DFT results

formula	symmetry	system	functional	remark	result
freestanding (001)-oriented nonpolar Pbcn HfO<sub>2</sub> thin film with a thickness of 6 cation layers	-	indexed with a = 4.9 Å, b = 5.7 Å, c = 5.2 Å, coverage of 1 H<sub>2</sub>O per 28 Å² on each surface	one-shot HSE06 on r2SCAN+rVV10 orbitals and geometries	not checked against measurements; sensitive to the arrangement of H	ΔIP vs. bare film (bulk VBM reference, mean of both surfaces) -0.93 eV
bixbyite In2O3	Ia-3	Li on In's site, C2-symmetric In site, charge -2, no free-carrier scattering, 1e20 defects/cm³	r2SCAN + T-matrix and Boltzmann transport	this method missed its lab check on dopants that give free carriers; the defect's scattering is probably a little low; the change in the bonds probably reaches beyond the atoms calculated; rough, as an atom is too loosely held to be harmonic	mode-averaged phonon-defect scattering rate at ν = 0.5 THz 0.11 ns⁻¹; mode-averaged phonon-defect scattering rate at ν = 1 THz 1.7 ns⁻¹; mode-averaged phonon-defect scattering rate at ν = 1.5 THz 9.0 ns⁻¹; mode-averaged phonon-defect scattering rate at ν = 2 THz 29 ns⁻¹; mode-averaged phonon-defect scattering rate at ν = 3 THz 56 ns⁻¹; mode-averaged phonon-defect scattering rate at ν = 4 THz 85 ns⁻¹
bare Rh(111)	-	surface Rh atom (bonded to 9 Rh, and to P of the adsorbate; 0.1 Å above the adsorbate-free surface's top heavy atom) beside reacted PH3 (split into HP (on Rh) and 2 × H (on Rh)), coverage 1.01 per nm²	r2SCAN ΔSCF on r2SCAN+rVV10 geometries	its lab check passed, but had no case like this; other products may be lower	Fermi-referenced Rh 3d5/2 XPS binding energy calibrated to a single measured peak 307.12 eV; ΔBE(Rh 3d5/2) vs. the substrate peak -0.10 eV; initial-state Rh 3d5/2 chemical shift referenced to the substrate signal -0.32 eV; core-hole screening contribution to the Rh 3d5/2 BE shift relative to the substrate signal 0.22 eV
addition MoOF<sub>4</sub>(g) + HI(g) → Mo(OH)F<sub>4</sub>I(g)	-	-	PW6B95-D3(BJ)//ωB97X-D3(BJ)	not checked against measurements	Δ<sub>r</sub>H(298 K) 59.8 kJ/mol
amorphous InGaZnO<sub>4</sub> with a low mass density of 5.24 g cm⁻³	-	H atom (neighbours Ga at 1.56 Å (which has 3 O); nearest O at 2.81 and 2.81 Å) at interstitial H (charge -1; as H on metal; nearest metals Ga at 1.6 Å, Zn at 3.1 Å, Zn at 3.2 Å, Ga at 3.2 Å and Zn at 3.3 Å)	HSE06 on r2SCAN geometries	such values missed their lab check, which had only other elements; a learned potential made the glass; usually not the lowest form at this charge	quadrupolar coupling C_Q(²H) 0.076 MHz; η<sub>Q</sub> 0.04
beta-Ga<sub>2</sub>O<sub>3</sub>	-	Cu<sub>i</sub> migration, path: the lowest for long-range travel along one line, charge +2	GGA-PBEsol	a rival form or path lies close; the supercell may bias an open shell's anisotropy; not checked against measurements	slope of migration energy vs. tensile biaxial strain in the (001) plane -71 meV/%; strain sensitivity of the diffusion (migration) barrier, ∂E<sub>m</sub>/∂ε, uniaxial stress along [100], tension positive -24 meV/%
surface step MoHOCl<sub>3</sub>* + H* → MoOCl<sub>3</sub>* + H<sub>2</sub>* on the (110) face of molybdenum	-	-	optB88-vdW//rev-vdW-DF2	this method puts whole depositions too far uphill	Δ<sub>r</sub>E for separately adsorbed species 0.44 eV
bcc Ta	-	-	RPBE + Boltzmann transport with electron-phonon scattering	-	phonon contribution to the electrical resistivity at 295 K 14.0 uOhm cm; electron mean free path at 295 K, ρλ/ρ<sub>ph</sub> 3.14 nm
cubic RhAl	Pm-3m	0.2 atomic percent excess rhodium	RPBE + dilute-defect thermodynamics	the same calculation in r2SCAN missed its lab check on diffusion in compounds	E<sub>a</sub>,eff(V_Al, 300 °C), formation plus migration 1.94 eV; E<sub>a</sub>,eff(V_Rh, 300 °C), formation plus migration 4.68 eV; E<sub>a</sub> = E<sub>f</sub> + E<sub>m</sub> for diffusion mediated by Al antisite-vacancy pairs at 300 °C, effective value 8.87 eV; E<sub>a</sub> = E<sub>f</sub> + E<sub>m</sub> for diffusion mediated by Rh antisite-vacancy pairs at 300 °C, effective value 2.78 eV; effective diffusion activation energy at 300 °C, divacancy mechanism, including formation and migration terms 3.51 eV; effective activation energy for diffusion via the Rh interstitial at 300 °C (formation + migration) 6.24 eV
Al–I bond-breaking step Al[MeC(NMe)2]I2* → Al[MeC(NMe)2]I* + I* on NiAl(110) (mixed Al/Ni termination)	-	Me-amd: N,N'-dimethylacetamidinate	rev-vdW-DF2	this method puts whole depositions too far uphill	Δ<sub>r</sub>E for separately adsorbed species -0.36 eV
4H-SiC	-	substitutional Fe impurity at the Si site, 4H polytype, charge -2, spin 2, on the hexagonal site of Si, about Cs symmetry, nucleus: C with 3 Si at 1.82 Å and 1 Fe at 2.04 Å, 2.04 Å from the atom with the most spin, mean of 2 alike	DD-PBE0 on HSE06 geometries	sensitive to the k-mesh	isotropic ¹³C hyperfine coupling constant -2.99 MHz; axial component b of the carbon-13 hyperfine tensor (A∥ = a + 2b) 1.65 MHz; Voronoi spin population of the atom 0.057 electrons
Bi_W in free-standing monolayer 2H-WSe<sub>2</sub>	-	-	dielectric-dependent range-separated hybrid r2SCAN	such values missed their lab check	(+/0) donor level above the valence band 0.43 eV; (+/0) donor level below the conduction band 2.15 eV; (+1/0) transition level referenced to vacuum -5.34 eV; (0/−) acceptor level above the valence band 1.32 eV; (0/−) acceptor level below the conduction band 1.26 eV; (0/-1) transition level referenced to vacuum -4.45 eV
α-quartz SiO2	P3221	C on Si's site, charge 0, C2 symmetry, local vibrational mode: the 2nd highest of 6, in a phonon gap	PBEsol at r2SCAN's lattice	its lab check passed, but had no case like this	harm. freq. 996 cm-1
aqueous half-reaction [MoOF2(OH)3]²⁻ + H⁺ + e⁻ ⇌ [MoF2(OH)4]²⁻	-	-	r2SCAN-D4/SMD//B3LYP-D4 with no outer waters	the same calculation in ωB97M-V/SMD missed its lab check; the method's mean absolute error on like measurements is 0.26 V	standard half-cell reduction potential versus SHE -0.66 V
Si<sub>40</sub>O<sub>40</sub>N<sub>18</sub>C<sub>10</sub>H<sub>14</sub> model of amorphous SiOCN with 11 at.% hydrogen	-	reaction Si-N + NH3 → Si-NH2 + H-N of one molecule with one Si-N bond, 3-bond average, typical sites	r2SCAN+rVV10	barely checked against measurements; the glass is a bond-switching model; probably about 0.2 eV too low, to judge by coupled cluster on molecules; at some sites the attacked bond doesn't fully break; at some sites a higher saddle may lie on the way; at some sites it includes the molecule's move from another atom, where it may react more easily	activation energy relative to the molecule's lowest-energy state next to the bond 2.64 eV
Hf(N(CH<sub>3</sub>)<sub>2</sub>)3 adsorbed on Hf/N-terminated HfN(100)	-	-	optB88-vdW//rev-vdW-DF2	the same calculation in rev-vdW-DF2 missed its lab check; the program warned about an electronic state	formation energy relative to Hf(s), CH<sub>4</sub>(g), NH<sub>3</sub>(g) and H<sub>2</sub>(g) 1.27 eV